compound; space group; case; theory; Au quadrupole splitting [mm/s]; Vzz(Au) [×10²¹ V/m²]; asymmetry parameter of the electric field gradient at Au
CaAuZn2Si; I4mm; 197Au Mössbauer parameters; r2SCAN; -2.19; -20.7; 0.00